DFT results

crystal & symmetry & theory & result \\
\hline
Rb3Mn2H9 & R-3c & r2SCAN & average volume per atom 16.1 Å³/atom \\
TiNiB4 & P6/mmm & r2SCAN & optical absorption per unit volume of a small spherical particle in water between 400 and 700 nm 16 μm²/μm³; optical absorption per unit volume of a small spherical particle in water between 700 and 1350 nm 5.6 μm²/μm³ \\